DFT results

Formula; Symmetry; System; Theory; Remark; Result
monoclinic IGZO; #10; Mn on the Ga site (MnGa), ordered cations, spin moment of 4 μB in the 0 charge state and 5 μB in the -1 charge state; HSE06; -; "transition level above valence band (0/-1) 2.89 eV; transition level below conduction band (0/-1) 0.13 eV"
an adatom of Y on free-standing monolayer 2H-WS2; -; -; dielectric-dependent range-separated hybrid r2SCAN; such values missed their lab check; "transition level above valence band (+2/+1) 0.73 eV; transition level below conduction band (+2/+1) 2.20 eV; transition level relative to the vacuum level (+2/+1) -5.70 eV"
rutile tin dioxide; -; Ir on the Sn site (IrSn); HSE06; "spin-orbit coupling matters here, and is left out; less sure for a partly filled d or f shell; the host's gap may be too narrow"; "transition level above valence band (+2/+1) 0.30 eV; transition level below conduction band (+2/+1) 2.56 eV; transition level above valence band (+1/0) 1.76 eV; transition level below conduction band (+1/0) 1.10 eV"
F_Te defect in a free-standing 2H-MoTe2 monolayer; -; -; r2SCAN+rVV10; such values missed their lab check; "transition level above valence band (+1/0) 0.54 eV; transition level below conduction band (+1/0) 0.63 eV; transition level relative to the vacuum level (+1/0) -4.53 eV; transition level above valence band (0/-1) 1.31 eV; transition level below conduction band (0/-1) -0.13 eV; transition level relative to the vacuum level (0/-1) -3.77 eV"
vacancy of Se in free-standing monolayer MoSSe (Janus 2H); -; -; HSE06; such values missed their lab check; "transition level above valence band (+1/0) -0.27 eV; transition level below conduction band (+1/0) 2.38 eV; transition level relative to the vacuum level (+1/0) -6.34 eV; transition level above valence band (0/-1) 1.57 eV; transition level below conduction band (0/-1) 0.54 eV; transition level relative to the vacuum level (0/-1) -4.50 eV"
baddeleyite (zirconia); -; Ge on the Zr site (GeZr); r2SCAN with HSE06 band edges; "the carriers may be the host's own; a charge may not be stable; the host's gap may be too narrow; the carriers probably lie mostly on the host's atoms"; "transition level above valence band (+2/0) 0.82 eV; transition level below conduction band (+2/0) 4.38 eV"
β-silicon nitride; -; complex of C on the N site and H in an interstitial position (C_{N}–H_{i}), charge-state-specific ground-state geometry; r2SCAN; "the pair may not be bound; not checked against measurements"; "transition level above valence band (0/-2) 3.95 eV; pressure coefficient of the transition level's height above the valence band (0/-2) 12 meV/GPa; pressure coefficient of the transition level's depth below the conduction band (0/-2) 2 meV/GPa"
cubic dysprosium oxide; #206; F on the O site (FO); DD-RSH-CAM; "a lower state may be missing; the host's gap may be too wide; this method missed its lab check; 4f levels left out"; "transition level above valence band (+1/0) 5.95 eV; transition level below conduction band (+1/0) 0.79 eV; transition level above valence band (0/-1) 6.54 eV; transition level below conduction band (0/-1) 0.20 eV"
As2Se3; C2/m; Mo on As's site, on the 4i site with 6 Se neighbours at a mean 2.68 Å; HSE06; "less sure for a partly filled d or f shell; this method missed its lab check"; "transition level above valence band (+1/0) 0.28 eV; transition level below conduction band (+1/0) 0.74 eV"
Ta_W defect in a free-standing 2H-WSe2 monolayer; -; -; HSE06; "depends on the cell's size; such values missed their lab check"; "transition level above valence band (+1/0) -0.22 eV; transition level below conduction band (+1/0) 2.29 eV; transition level relative to the vacuum level (+1/0) -5.69 eV; transition level above valence band (0/-1) 0.52 eV; transition level below conduction band (0/-1) 1.55 eV; transition level relative to the vacuum level (0/-1) -4.95 eV"
wurtzite gallium nitride; #186; Ti on the Ga site (TiGa), N↑ − N↓ equivalent to 0 μB at q = +1 and 1 μB at q = 0; HISS; this method missed its lab check; "transition level above valence band (+1/0) 2.96 eV; transition level below conduction band (+1/0) 1.10 eV"
MgAl2O4 spinel; Fd-3m; As on O's site; G₀W₀@r2SCAN + r2SCAN relaxation energies; "the host's gap may be too narrow; not converged with the cell's size; not checked against measurements"; transition level above valence band (0/-1) 5.12 eV
monoclinic HfO2; P21/c; Ta on Hf's site, in its lowest form at each charge; HSE06; not checked against measurements; "transition level above valence band (+1/0) 4.56 eV; pressure coefficient of the transition level's height above the valence band (+1/0) 14 meV/GPa; pressure coefficient of the transition level's depth below the conduction band (+1/0) -13 meV/GPa"
diamond cubic Si; Fd-3m; Cd on Si's site, in its lowest form at each charge; DD-r2SCAN; the spin is unsure; "transition level above valence band (+1/0) 0.20 eV; pressure coefficient of the transition level's height above the valence band (+1/0) -5 meV/GPa; pressure coefficient of the transition level's depth below the conduction band (+1/0) -12 meV/GPa"
zinc-blende ZnSe; -; Cr in an interstitial position (Cr_{i}); HSE06; "a lower state may be missing; less sure for a partly filled d or f shell; the host's gap may be too narrow; this method missed its lab check"; "transition level above valence band (+2/+1) 0.82 eV; transition level below conduction band (+2/+1) 1.60 eV"
2H-MoS2; P63/mmc; Bi on Mo's site; HSE06; "spin-orbit coupling matters here, and is left out; this method missed its lab check"; "transition level above valence band (0/-1) 0.46 eV; transition level below conduction band (0/-1) 0.99 eV"